When Mn-doped 3C-SiC (F-43m) with 3.12% of the Si sites substituted (1.5×10²¹ cm⁻³) (regularly spaced neutral dopants, constrained to the pristine r2SCAN cell, no SO coupling) is calculated with TASK on r²SCAN geometries (remark: not checked against measurements), the first moment of the minority-spin Mn d-derived conduction-band level, measured from the VBM is 3.60 eV, the bottom of the minority-spin Mn d level in the conduction band above the valence band edge is 2.79 eV, the upper edge of the minority-spin manganese d level in the conduction band above the valence-band maximum is 4.48 eV, the filling fraction of the minority-spin Mn d level resonant with the conduction band is 0.0 % and the Mn character of the minority-spin Mn d resonance in the conduction band is 66 %.
We ran PBEsol ΔSCF on r²SCAN geometries on the (H_i + V_Cd) complex in CdTe (charge -1, atom: Cd with 4 Te at 2.79 to 2.87 Å, 4.5 Å from the defect) (remark: such values missed their lab check, which had only other elements) and found that its E_B(Cd 3d) − E_B(Cd 3d, perfect crystal) is -0.36 eV.